First-principles data

Within HSE06, substitutional N at the O site in amorphous InGaZnO$_4$ quenched at 270 K/ps (O site, originally CN = 4 with r(Ga–O) = 1.90, 2.04 Å and r(In–O) = 2.12, 2.30 Å) (remark: a learned potential made the glass; not checked against measurements, and a related check on crystals missed; a single hole may be bound too weakly; one site in one model) is found to have a (+/0) CTL below the CBM of 0.24 eV, a (0/-) CTL below the CBM of 0.92 eV, a (+/0) CTL above the VBM of 2.36 eV and a (0/-) CTL above the VBM of 1.68 eV.